| Compound | Space group | Method | Site magnetic moment (max.) [Bohr magnetons] | Magnetic polarization J [T] | Energy change from FM to the most stable non-FM ordering [meV per magnetic atom] |
|---|---|---|---|---|---|
| MgGd₂O₄ | Pbam | r2SCAN | 6.85 | 0.00 | -2 |